Simulation summary

[r2SCAN+rVV10//rev-vdW-DF2] reaction CH3C(CH2)CH3* → CH3C(CH2)CH2* + H* on Al-terminated RuAl(100) precovered with 1.9 tmm per nm², 1.07 nm² cell, tmm: trimethylenemethane (remark: the same calculation in rev-vdW-DF2 missed its lab check on clean surfaces' barriers): Ea from the adsorbed reactant = 1.09 eV, activation barrier for the back reaction starting from separately adsorbed products = 1.43 eV, ETS(covered) − ETS(clean), both relative to the gas phase = -0.03 eV